Calculated properties

[HSE06] CaO2 (I4/mmm), at 8 GPa: lattice parameter a = 3.233 Å, c-axis lattice parameter = 6.434 Å, crystallographic density Dx = 3.560 g/cm³, average nearest-neighbour interatomic distance = 1.779 Å, minimum first-shell coordination distance d_min of Ca = 2.401 Å, longest Ca bond length in the first coordination shell = 2.483 Å [experimental value: CaO2 (C11, I4/mmm) at ambient pressure: a = 3.55, c = 5.92 Å; CaO2 (I4/mmm) at ambient pressure: density 3.23 g/cm³]
[r²SCAN] BC2V6 (R-3), +1% biaxial strain in the (0001) plane, other dimensions held: density of electronic states g(E) within roughly 0.2 eV on either side of the Fermi level = 0.745 states/eV per atom, average of the two in-plane principal stresses (tension taken as positive) = 5.426 GPa
[HSE06] YMg2PO6 (R3): volume per atom = 10.2 Å³/atom
[SCAN] ZrGeO4 (zirconium germanate) (P-4m2): calculated band-gap energy = 1.55 eV
[PET-MAD-S 1.6+D3(BJ) (machine-learned potential)] CS2 (carbon disulphide) (P42/mnm) (remark: doubtful: it relaxed to a cell whose proportions differ from the given one's by over 8%): K0 = 4 GPa
[r²SCAN] Cu4Pt5Co (P4/mmm): volume per atom = 13.5 Å³/atom
[r²SCAN] Mg2Sn5S5Se2 (R3m), -0.8% biaxial strain in the (10-10) plane: density of electronic states g(E) within roughly 0.4 eV on either side of the Fermi level = 0.051 states/eV per atom, energy difference ΔE with respect to the unstrained lattice = 0.947 meV/atom, average of the two in-plane principal stresses (tension taken as positive) = -0.824 GPa
[MACE-MPA-0 (machine-learned potential)] NiCo4RhIr2 (P4/mmm): arithmetic mean of the Voigt and Reuss shear moduli = 135.5 GPa, E_Hill = 342.4 GPa, second-order elastic constant C11 = 377.2 GPa, second-order elastic constant C12 = 166.2 GPa, second-order elastic constant C13 = 179.9 GPa, second-order elastic constant C33 = 368.6 GPa
[LDA] Mg3P2 (magnesium phosphide) (C2/m): calculated band-gap energy = 1.28 eV [experimental value: Mg3P2 (Ia-3): band gap 1.6 eV (approximate value)]
[HSE06] Ba3WO6 (Fm-3m), at 5 GPa: me* = 0.63 m₀
[GGA-PBEsol] Au3Li2Ce (P4/mmm): crystallographic density Dx = 12.08 g/cm³, average nearest-neighbour interatomic distance = 2.751 Å, lattice parameter a = 3.209 Å, c-axis lattice parameter = 9.943 Å, avg. NN distance at the Ce site (14 neighbors) = 3.193 Å
[PET-OMAD-S (machine-learned potential)] Cd2Pb4TeSSe4 (C2), (100) in-plane biaxial strain of -0.8%: volume per atom = 26.5 Å³/atom